Al2GdNi(001) (Cmcm, no. 63), outermost layer Al, subsurface GdNi by r2SCAN -> surface energy per unit area 1.8 J m-2
BCo6Zr2(110) (Fm-3m, no. 225), outermost layer 2 Co, subsurface Zr2Co2B by r2SCAN -> surface energy per unit area 2.7 J m-2